Simulation summary

## C2 N1 Ta6 (space group No. 149)
PET-MAD-S 1.6 (machine-learned potential) results
cell volume per atom: 13.6 Å³ per atom